First-principles data

cubic Zn6Fe (Fm-3m) by DFT (PBEsol) => density of states within about 0.2 eV of the Fermi level 0.310 states/eV per atom, spin polarisation near the Fermi level 23.03 %, shear modulus (Hill average) 52.65 GPa, Young's modulus (Hill average) 136.1 GPa, elastic constant C11 150.4 GPa, elastic constant C12 88.45 GPa
hexagonal CoHf6Se2 (P-62m) by DFT-LDA => density of states within about 0.2 eV of the Fermi level 0.500 states/eV per atom
orthorhombic Al2Ni2PtCu (Amm2), +0.8% uniaxial strain along [001] by r2SCAN meta-GGA => density of states within about 0.2 eV of the Fermi level 0.412 states/eV per atom, energy relative to the unstrained cell 0.378 meV/atom, uniaxial stress, positive in tension 1.087 GPa
Ir3Te4 (R-3m), +1.6% biaxial strain in the (11-20) plane by r2SCAN meta-GGA => density of states within about 0.2 eV of the Fermi level 0.875 states/eV per atom, energy relative to the unstrained cell 2.215 meV/atom, mean in-plane stress, positive in tension 0.986 GPa